Computed values

With HLE17, we obtain for Ca$_2$MgTe$_3$ (P$\bar{3}$m1) a m$_h$* (harmonic average over directions) of 0.461 m_0. Calculations on BaHBrCl (Pm) (at 2 GPa) with HISS+SOC (remark: without LO-TO splitting) yield a highest optical phonon frequency at Γ of 4468 cm-1. With N12, we obtain for La$_3$FeSb (P4mm) (remark: without LO-TO splitting) a highest optical phonon frequency at Γ of 133 cm-1. With HLE17, we obtain for SnSi$_{11}$ (P3m1) (at the lattice parameters of GeSi$_{11}$) a calculated band gap of 0.32 eV. Calculations on Mo$_2$Ag$_2$Cu (I4mm) with r2SCAN+SOC yield a heat of formation of 0.43 eV/atom. Calculations on AuInTe$_2$ (P1) with hybrid DFT (HSE06) yield an effective mass of electrons of 0.34 m_0. With MACE-MPA-0 (machine-learned potential), we obtain for Na$_6$O$_2$S (P$\bar{3}$1m) a cell volume per atom of 20.6 Å³/atom. With PBEsol+SOC, we obtain for TiGa$_2$Al (I$\bar{4}$m2) a DOS within ~0.2 eV of E$_F$ of 0.368 states/eV per atom and a Fermi-surface average of v$_F$ of 5.428 10⁵ m/s. Calculations on AlIn$_5$SbAs$_5$ (P1) with MACE-MPA-0 (machine-learned potential) yield a bulk modulus B of 42 GPa. With DFT (PBEsol), we obtain for GePbSi$_2$C$_3$Sn (Cm) a heat of formation of 0.62 eV/atom. Calculations on YNi$_6$P$_4$ (P$\bar{6}$m2) with SevenNet-l3i5 (machine-learned potential) yield a lowest Γ-point phonon frequency excluding acoustic modes (imaginary reported as negative) of 58.05 cm-1. With BEEF-vdW, we obtain for MgVPO2F8 (Cm) a cell volume per atom of 14.8 Å³/atom. With MACE-MPA-0 (machine-learned potential), we obtain for BaCa$_2$Zn$_3$O$_3$S$_3$ (R3) a shear modulus (VRH average) of 29.14 GPa, an aggregate Young's modulus Y (VRH) of 75.42 GPa, a largest normal-mode wavenumber at the simulation cell's Brillouin-zone center of 487.8 cm-1, a mixing enthalpy with respect to P3m1 BaZnOS and P3m1 CaZnOS of 0.181 meV/atom, a ν$_{VRH}$ of 0.294 and a polycrystalline P-wave velocity of 4.961 km s⁻¹. With DFT (PBEsol), we obtain for NbCd3 (Pm-3m) an electron-phonon coupling parameter of 0.141 and a mean free path of electrons at room temperature of 15.30 nm. Calculations on TiTa$_2$Mo$_3$ (Cmm2) with r2SCAN+SOC yield a heat of formation of -0.03 eV/atom. Calculations on stannite CZGS (I$\bar{4}$2m) ((001) plane strained biaxially by -1.5%) with CHGNet 0.3.0 (machine-learned potential) yield a lowest Γ-point phonon frequency excluding acoustic modes (imaginary reported as negative) of 54.57 cm-1.